Calculated properties

Compound & Space group & Theory & Bulk modulus K [GPa] \\
\hline
Si3CSn2 & Cm & PET-OMAD-S (machine-learned potential) & 86 \\
monoclinic Ag9Cu & C2/m & PET-OMAD-S (machine-learned potential) & 118 \\
rhombohedral Sr2AuAl & R3m & GGA-PBEsol & 23 \\
monoclinic MnFe3CoPd2Ni & C2/m & MACE-MPA-0 (machine-learned potential) & 152 \\
orthorhombic CuAgIn4As2Te4 & C222 & r²SCAN & 49 \\
Ca3EuP2Br2 & Pm & MACE-MPA-0 (machine-learned potential) & 37 \\
hexagonal LaPt2Ni3 & P6/mmm & PET-OMat-S (machine-learned potential) & 146 \\
tetragonal Fe3Pt & I4/mmm & GGA-PBEsol & 179 \\